First-principles data

Within B2GP-PLYP-D3(BJ)//ωB97X-D3(BJ), the production of NiPr2⁻ plus LaCl2 by dissociative attachment of a free electron to vapor-phase LaCl2(NiPr2) (remark: not checked against measurements) is found to have a thermodynamic threshold energy at 0 K of 3.14 eV.
AlH2I at Al-terminated ZrAl3(110) (D0₂₃ phase) was studied in optB88-vdW//rev-vdW-DF2 (remark: the same calculation in rev-vdW-DF2 missed its lab check), where its E_ads (negative if bound) equals -2.26 eV and its formation energy (reference species: Al(s), HI(g), H2(g)) equals -2.51 eV.
interstitial Bi in amorphous La2O3 (net charge +3, Fermi energy at midgap, cell average over ground-state sites) was studied in HSE06 on r2SCAN geometries (remark: not checked against measurements; a learned potential made the glass; the glass settled further in some cells; this method may prefer other sites), where its E_sol (ref. free Bi atom) equals -2.08 eV.
the gas-phase protolysis Co(EtCp)2 + N2H4 → Co(NH2NH)(EtCp) + EtCpH (EtCpH: 1-ethylcyclopentadiene) was studied in ωB97X-D3(BJ), where its entropy change of the reaction at 298 K and 1 bar equals 32.9 J/(mol K) and its ΔZPE of reaction equals -1.1 kJ/mol.
Within TASK on r2SCAN geometries, Fd-3m diamond containing 5.5×10²¹ cm⁻³ of substitutional Ge (3.12% of all C sites) (periodic charge-neutral doping, pristine r2SCAN lattice constants, SOC not included) (remark: not checked against measurements) is found to have a zone-folding-corrected conduction-band group velocity relative to the undoped band's, at the Fermi level that one electron per dopant would give of 0.97, a spectral weight of the unfolded conduction band at the level corresponding to one electron per dopant of 89 %, a Ge character of the CB (at E_F for 1 e⁻ per dopant) of 6.6 % and a host CB weight on the substitution site before doping (at E_F for one electron per dopant) of 3.1 %.
Within r2SCAN on HSE06 geometries, the manganese-silicon pair (MnGa–SiGa) in wurtzite GaN (charge 0, spin 5/2, about Cs symmetry, nucleus: Ga with 4 N at 1.91 to 1.96 Å, 3.2 Å from the atom with the most spin, mean of 2 alike) (remark: the isotropic part lacks core polarization; in a test radical the isotropic part was over 25% off the all-electron value) is found to have a ⁶⁹Ga isotropic hyperfine coupling of 9.70 MHz and an axial hyperfine coupling constant b of ⁶⁹Ga (with A∥ = a + 2b) of 0.57 MHz.
Within rev-vdW-DF2, SiH2I adsorbed on the Si-terminated (111) face of C54-type TiSi2 after preadsorption of 10.3 Cl atoms per nm² (in-plane cell area 1.36 nm²) (remark: the surface itself rearranges; the layer rearranges into a lower form than its reference; the layer has a lower arrangement that the search missed; may include a further rebuilding of the surface) is found to have a net QTAIM charge on the adsorbate of 0.16 e, a work function shift upon adsorption of -0.01 eV and a highest-frequency harmonic mode of the adsorbate of 2181 cm⁻¹.
Within LC-ωPBE-D3(BJ)/SMD//B3LYP-D4, the aqueous-phase oxidation of Si(SiH3)(OH)2-SiH3 (a model cluster for silicon) by HO2⁻ at the Si-Si bond (4 more waters included explicitly, 1 mol dm⁻³ etchant, oxidation proceeds stepwise) (remark: this method missed its lab check; the change with temperature is unreliable) is found to have a log10 of the reaction rate per bond in 1/s from the Eyring equation at 80 °C with 1 M etchant of 4.5.
Within optB88-vdW//rev-vdW-DF2, the reaction MoOCl4* → MoOCl3* + Cl* on Mo(321) precovered with 10.8 H per nm² (1.11 nm² cell) (remark: the same calculation in rev-vdW-DF2 missed its lab check on clean surfaces' barriers; any barrier to entering the layer is left out) is found to have an apparent activation barrier, referenced to the gas-phase reactant of -4.97 eV.
Within PBEsol, the band of the Si-O stretch of OH bonded to Si (mixed with the motion of the slab's own bonds; the higher in wavenumber of 2 such; 2 modes per cell) at the reacting site after the step O-SiMe3* + ZrCl4 → O-ZrCl3* + SiMe3Cl (earlier: SiMe3(NMe2) binds at O-H and loses NMe2 as HNMe2) on low-cristobalite SiO2(101) (single-silanol coverage: 4.9 nm⁻²) (in-plane cell area of 1.6 nm²) (remark: the product may have lower forms) is found to have an average interatomic distance in the bonds that stretch of 1.623 Å.
Within r2SCAN+rVV10, an N atom (in a molecule with no bond to the surface; bonded to H, C and Si; accepting an H bond from O) of intact adsorbed SiH2(NHtBu)2 on hydroxylated α-Al2O3(0001) slab carrying 15.3 bridging OH groups per square nanometer of surface (areal coverage of 0.73 per square nanometer) is found to have a bond length d(N-H) of 1.02 Å, a bond length d(N-C) of 1.49 Å, a bond length d(N-Si) of 1.74 Å, an accepted H-bond length (H···acceptor, O donor) of 2.16 Å and a height along the surface normal, measured from the adsorbate-free slab's topmost heavy atom of 3.0 Å.
Within one-shot HSE06 on r2SCAN+rVV10 orbitals and geometries, a free-standing wurtzite (P6_3mc) GaN(0001) slab with 7 cation layers (2×2 cell, 3 OH⁻ on the positive face and 3 H⁺ on the negative face, 1 Y substituting Ga per 35 Å² cell, dopants in the outermost cation layer of the positive face) (remark: not checked against measurements; sensitive to the arrangement of H; the k-mesh can miss a band edge) is found to have an ionisation energy E_I on the P+ side of 5.71 eV, an IP (P⁻ surface) of 4.76 eV, a P+ surface electron affinity of 2.53 eV, a χ (P⁻ surface) of 1.58 eV and a calculated E_gap (counting any surface states) of 3.18 eV.
an extra Mo atom in amorphous MgSiO3 (charge +4, mean over cells' lowest sites) was studied in r2SCAN (remark: a learned potential made the glass), where its Q_B(Mo) equals 2.31 e and its net magnetic moment (spin) equals 2 Bohr magnetons.
the aqueous conversion of [WOF(OH)3]⁻ (distorted trigonal bipyramidal, doublet) to [WOF(OH)3(H2O)]⁻ (octahedral, doublet) (water in the balanced reaction taken as liquid) was studied in ωB97M-V/SMD//B3LYP-D4 with no outer waters (remark: not checked against measurements), where its ΔG° at 25 °C equals 7.0 kJ/mol.
An O atom (neighbours Zn at 1.84 Å (which has 3 O), Zn at 1.98 Å (4 O), Zn at 2.00 Å (4 O), Zn at 2.02 Å (4 O); 3.3 Å from the defect) at an O vacancy (charge +2; the missing O was bonded to 4 Zn; nearest metals Zn at 2.4 Å, Zn at 2.5 Å, Zn at 2.7 Å, Zn at 2.8 Å and Zn at 3.2 Å) in gallium zinc oxide (amorphous, 1 Ga per 2 Zn) was studied in LAK on r2SCAN geometries (remark: such values missed their lab check; a learned potential made the glass), where its ¹⁷O NMR quadrupolar coupling parameter C_Q equals 1.48 MHz and its electric-field-gradient (EFG) asymmetry η equals 0.35.
Within r2SCAN ΔSCF, an O atom (bonded to 2 Hf at 2.11 to 2.33 Å, 1 Zr at 2.21 Å and 1 La at 2.36 Å; bonded to the added La; 4.1 Å into the orthorhombic Hf0.5Zr0.5O2 from the electrode's outer plane that the polarization points away from) at La on Zr's site (2.9 Å into the orthorhombic Hf0.5Zr0.5O2 from the electrode's outer plane that the polarization points away from) in a stack of o-Hf0.5Zr0.5O2 layer with TiN(111) contacts on both sides and a surplus of 5.6 O atoms per nm² (remark: atoms' shifts narrowly missed their lab check; one small model of the interface; the oxide has a head-to-head domain wall) is found to have an O 1s CLS vs. the same atom with the defect absent of -0.36 eV.